Crystal	Space group	Case	Method	Remark	Result
ordered FeS0.5Te0.125Se0.375	I4mm, #107	-	r²SCAN+D3(BJ)	-	electronic DOS in a window of about ±0.4 eV centered on the Fermi energy 0.645 states/eV per atom
AgPSe	Pnma, #62	under biaxial strain of -1.6% in the (001) plane	DFT-PBEsol	-	electronic DOS in a window of about ±0.4 eV centered on the Fermi energy 0.144 states/eV per atom; strain energy Es 2.512 meV per atom; direction-averaged in-plane stress σip (positive for tension) -1.118 GPa
Ba3Fe2PbO9	P-3m1	-	HLE17	not the ground state	electronic DOS in a window of about ±0.4 eV centered on the Fermi energy 0.299 states/eV per atom; spin polarisation in the vicinity of the Fermi level -5.25 %; maximum site-projected spin moment 3.500 Bohr magnetons
ZrNi2SiGe	I4mm, #107	-	DFT (LDA)	-	electronic DOS in a window of about ±0.4 eV centered on the Fermi energy 0.627 states/eV per atom